| Compound | Case | Method | Remark | avg. O Born effective charge (BEC, aa component) [e] | Mean O BEC along b [e] | Site-averaged BEC of O along c [e] |
|---|---|---|---|---|---|---|
| Zn-doped rock-salt CaO (2 Zn replacing Ca in 16 formula units) | one quasi-random cell, stress-free, space group Fmm2, pseudocubic axes a ≤ b ≤ c | PBEsol on r2SCAN+rVV10 geometries | not checked against measurements | -2.37 | -2.37 | -2.37 |
| Ge-doped rock-salt MgO (1 Ge replacing Mg, 1 Mg vacancy, 16 formula units) | lowest-energy config. found, stress = 0, SG I4/mmm, pseudocubic a ≤ b ≤ c | PBEsol on r2SCAN+rVV10 geometries | not checked against measurements | -1.96 | -1.96 | -1.93 |